Nb1 P1 Ta2 in Cmcm, #63 / HSE06 hybrid DFT (remark: doubtful: it includes the strain energy of another functional's geometry) / ΔE_f: -0.76 eV/atom
C3 Hf7 in R-3m, #166, Ta substituting for Hf (site 4 of 4), substitution level 1/28 / r²SCAN+SOC (remark: doubtful: it includes the strain energy of another functional's geometry) / ΔE_sub: 0.31 eV
ZrTiPdIn in P4mm, (110) surface, 8.5 Å film / PET-MAD-S 1.6 (machine-learned potential) / E_surf: 1.43 J/m2
(111)-oriented Cd3 Zr1 surface in Pm-3m, #221, 15.0 Å thin film / TM (remark: doubtful: it includes the strain energy of another functional's geometry) / E_surf: 1.38 J/m2
C6 Nb1 Ta5 in P-3m1, #164 / r²SCAN+SOC / density of electronic states g(E) within roughly 0.4 eV on either side of the Fermi level: 0.290 states/eV per atom
Br2 Ga1, (001) slab, ≈10-Å-thick layer / HSEsol / conduction band minimum below the vacuum level: 3.40 eV
L12 NbRh3, Cu substituting for Rh, x_Cu = 16.7% / HSE06 hybrid DFT / density of electronic states g(E) within roughly 0.4 eV on either side of the Fermi level: 0.360 states/eV per atom
La1 P5 Y4 in Immm, #71 / DFT (PBEsol) / density of electronic states g(E) within roughly 0.2 eV on either side of the Fermi level: 0.115 states/eV per atom / Hill shear modulus: 57.12 GPa / polycrystalline Young's modulus (Hill): 140.9 GPa / Poisson's ratio ν_H in the Hill approximation: 0.233 / longitudinal sound velocity v_l (polycrystalline): 5.910 km s⁻¹ / polycrystalline transverse sound velocity: 3.486 km s⁻¹
Mn1 Ni3 Zn2 in P-3m1, #164 / MACE-MPA-0 (machine-learned potential) / lowest zone-centre optic mode frequency (negative when imaginary): 73.05 cm⁻¹
Al2 Ga1 La1 O6 in P-1, #2 / SCAN (remark: doubtful: it includes the strain energy of another functional's geometry) / ΔE_f: -3.15 eV/atom
(10-11)-oriented Ba1 Bi2 Li4 surface in R-3m, #166, 12.4 Å thin film / HSE06 hybrid DFT / IP: 3.38 eV
Bi1 H1 O6 Se2 in Cmc21, #36, isolated sheet, 2-layer / HSE12 / computed minimum direct energy gap: 4.786 eV
Al2 Au1 Sc3, (110) slab, approx. thickness 10 Å, Ga instead of the outermost Al / r2SCAN meta-GGA / density of electronic states g(E) within roughly 0.2 eV on either side of the Fermi level: 0.819 states/eV per atom
Ag6 Al1 In1 in P4/mmm, #123 / TPSS / atomic volume: 17.4 Å^3/atom
Ba1 Fe2 Si2 in I4/mmm, #139 / HSE06 hybrid DFT / computed bandgap energy: 0.00 eV
Ir1 O6 Rh1 Sr1 in P312, #149 / rev-vdW-DF2 / density of electronic states g(E) within roughly 0.4 eV on either side of the Fermi level: 0.690 states/eV per atom / spin polarisation in the vicinity of the Fermi level: 8.11 % / maximum site-projected spin moment: 0.702 μB